First-principles data

compound, symmetry, case, functional, result
orthorhombic benzene (C6H6), -, "(010) biaxial strain, ε = +0.75%", r2SCAN+D3(BJ), longest H–X distance (X = first-shell neighbor) 1.084 Å; perpendicular strain ε_⊥ along the (010) normal -0.790 %
C31H16Br2N9, P-1, -, r2SCAN+D3(BJ), longest H–X distance (X = first-shell neighbor) 1.090 Å